Calculated properties

r²SCAN gives monoclinic B1 Cl1 Ho4 O7 (P21/c, No. 14) (remark: 4f levels left out) a convex hull distance ΔE_hull of 0.0 meV atom⁻¹ and a crystal density of 7.61 g/cm3. r²SCAN predicts that orthorhombic Ge1 Ni8 Si2 (Immm, No. 71) has an ε2^inter(0.5 eV) of 75, an ε2^inter(0.75 eV) of 67, an ε2^inter(1 eV) of 52, an ε2^inter(1.25 eV) of 41, an ε2^inter(1.5 eV) of 31 and an ε2^inter(2 eV) of 17. r²SCAN predicts that Cu2Pt3O8 (P-1) has an electron effective mass of 9.20 m_e. r²SCAN gives tetragonal Ba1 In2 Rh2 (I4/mmm, No. 139) a mean Bader charge on barium atoms of 1.30 e, a mean Bader charge on rhodium atoms of -0.78 e and a mean Bader charge on indium atoms of 0.13 e. r²SCAN+rVV10 predicts that the Mössbauer hyperfine parameters of 121Sb in rhombohedral Bi1 O3 Sb1 (R-3, No. 148) has an isomer shift (IS) at the Sb site relative to InSb of -5.00 mm/s, a quadrupolar coupling constant at the Sb nucleus of 16.97 mm/s, an EFG tensor eigenvalue Vzz for Sb of -38.7 ×10²¹ V/m² and a η of the EFG at Sb of 0.00. r²SCAN predicts that tetragonal Ba1 Ca1 Ir1 La2 (P4/mmm, No. 123) has an atomic volume of 38.6 A^3/atom. r²SCAN gives monoclinic Ac1 Na4 O4 (C2/m, No. 12) a magnetization of 0.077 T and a P(EF) of -100 %. HSE06 gives monoclinic C1 O3 Ti3 (P21/m, No. 11) a calculated band gap of 0.00 eV. r²SCAN predicts that orthorhombic Al2 Sr3 (Cmmm, No. 65) has a NN Al–Al separation of 2.66 Å and a minimum strontium–aluminum bond distance d_min of 3.42 Å. r²SCAN gives LaPt4Zn (F-43m) an electronic density of states N(EF) with SO coupling of 0.39 per eV per atom and a spin-orbit-corrected cohesive energy E_coh of 5.12 eV atom⁻¹. r²SCAN predicts that Li2Cu2NpSe4 (C2/m) has an electron density-of-states effective mass of 9.4 m_e, an effective density of states in the conduction band at 300 K of 7.2e+20 cm⁻³, an energy distance to the next-lowest conduction band with the same spin orientation of 0.01 eV, a hole eff. mass of 0.87 m_e, a density-of-states mass md* for holes of 1.6 m_e and an effective DOS Nv (T = 300 K) of 5.3e+19 cm⁻³. r²SCAN+rVV10 predicts that Gd(OH)2Br (P21/m) has a minimum oxygen–hydrogen bond distance d_min of 0.97 Å, a minimum gadolinium–oxygen bond distance d_min of 2.35 Å and a minimum hydrogen–bromine bond distance d_min of 2.57 Å. r²SCAN+U gives monoclinic Ca1 La2 O6 V1 (P21/c, No. 14) an electron effective mass of 2.80 m_e. r²SCAN predicts that tetragonal As4 Co3 Cu1 La2 (P-4m2, No. 115) has a minimum cobalt–arsenic bond distance d_min of 2.35 Å, a minimum copper–arsenic bond distance d_min of 2.52 Å and a minimum lanthanum–arsenic bond distance d_min of 3.15 Å. r²SCAN+U gives triclinic Ca1 Fe2 Na1 O12 Si4 (P1, No. 1) a θCW of 23 K. r²SCAN+rVV10 predicts that Cs2CdBr2F2 (I4/mmm) has a calculated band gap of 3.77 eV.